Formula; System; Functional; Remark; Dispersion component of the adsorption energy from the nonlocal correlation functional [eV]
HBr/NiO(100), clean surface; coverage 0.73 per nm², reacted: split into Br (on Ni) and H (on O), 1 Br-H bond opened; r2SCAN+rVV10; no Hubbard U; -0.17